Si2CN4 (Aea2, No. 41), point defect Pt_C | DD-RSH-CAM | closest platinum–nitrogen distance, charge state -1: 1.75 angstrom | displacement of Pt from the lattice site in charge state -1: 0.50 angstrom | closest platinum–nitrogen distance, charge state -2: 1.78 angstrom | displacement of Pt from the lattice site in charge state -2: 0.58 angstrom | closest platinum–nitrogen distance, charge state -3: 1.95 angstrom | displacement of Pt from the lattice site in charge state -3: 0.83 angstrom